DFT results

formula & system & method & remark & result \\
\hline
amorphous In-Ga-Zn-O (In:Ga:Zn = 2:3:1) & 102 O atoms, no defects, quench #6 & HSE06 on r2SCAN geometries & such values missed their lab check; a learned potential made the glass & average magnitude of the ¹⁷O quadrupole coupling constant C_Q over all O atoms 4.26 MHz; magnitude of the ¹⁷O quadrupole coupling constant C_Q averaged over the 68 atoms with 3 metal nearest neighbors 5.06 MHz; magnitude of the ¹⁷O quadrupole coupling constant C_Q averaged over the 33 atoms with 4 metal nearest neighbors 2.53 MHz \\
amorphous Ga-Zn-O with Ga:Zn = 1:2 & defect-free & LAK on r2SCAN geometries & such values missed their lab check; a learned potential made the glass & site-averaged absolute NQCC (C_Q) of O-17, mean across 7 quenched structures 3.44 MHz; average magnitude of the ¹⁷O quadrupole coupling constant C_Q, lowest of 7 melt-quenched structures 3.37 MHz; mean ¹⁷O QCC magnitude (C_Q, highest of 7 quenched configurations) 3.63 MHz; 1σ variation of the mean ¹⁷O C_Q magnitude across 7 quenched samples 0.09 MHz; average absolute ⁶⁷Zn quadrupole coupling constant C_Q over 7 quenched models 23.6 MHz; minimum mean magnitude of the ⁶⁷Zn nuclear quadrupole coupling constant C_Q over 7 quenched samples 21.9 MHz \\
amorphous In-Ga oxide (In:Ga = 3:1) & 108 O atoms, defect-free, quenched sample 6 & r2SCAN & such values missed their lab check; a learned potential made the glass & average magnitude of the ¹⁷O quadrupole coupling constant C_Q over all O atoms 3.43 MHz; magnitude of the ¹⁷O quadrupole coupling constant C_Q averaged over the 50 atoms with 3 metal nearest neighbors 4.78 MHz; magnitude of the ¹⁷O quadrupole coupling constant C_Q averaged over the 57 atoms with 4 metal nearest neighbors 2.25 MHz \\
amorphous In-Ga-Zn oxide (In:Ga:Zn = 4:1:1) & 102 O atoms, defect-free, quenched sample 6 & HSE06 on r2SCAN geometries & such values missed their lab check; a learned potential made the glass & average magnitude of the ¹⁷O quadrupole coupling constant C_Q over all O atoms 3.45 MHz; magnitude of the ¹⁷O quadrupole coupling constant C_Q averaged over the 39 atoms with 3 metal nearest neighbors 4.80 MHz; magnitude of the ¹⁷O quadrupole coupling constant C_Q averaged over the 60 atoms with 4 metal nearest neighbors 2.65 MHz; magnitude of the ¹⁷O quadrupole coupling constant C_Q averaged over the 3 atoms with 5 metal nearest neighbors 2.07 MHz \\